OFR2 run on SrGaSi (I41md) finished: density of states N(E) averaged over approximately E_F ± 0.2 eV = 0.414 states/eV per atom
rVV10 run on TiPtS2Se2 (No. 156), under uniaxial strain of -3% in the [1-100] direction finished: density of states N(E) averaged over approximately E_F ± 0.2 eV = 0.203 states/eV per atom, energy difference ΔE with respect to the unstrained lattice = 6.411 meV atom⁻¹, uniaxial stress (+ tensile, − compressive) = -3.186 GPa
HSE06 hybrid DFT run on ordered In2S0.5Se0.5 (No. 12), (001)-plane biaxial strain: +2%, cell clamped out of plane finished: density of states N(E) averaged over approximately E_F ± 0.2 eV = 0.236 states/eV per atom, energy difference ΔE with respect to the unstrained lattice = 3.054 meV atom⁻¹, average in-plane stress (σ_xx + σ_yy)/2 (tensile > 0) = 0.820 GPa
HSE06 hybrid DFT run on Rh5Pt (Cmmm) finished: density of states N(E) averaged over approximately E_F ± 0.2 eV = 0.893 states/eV per atom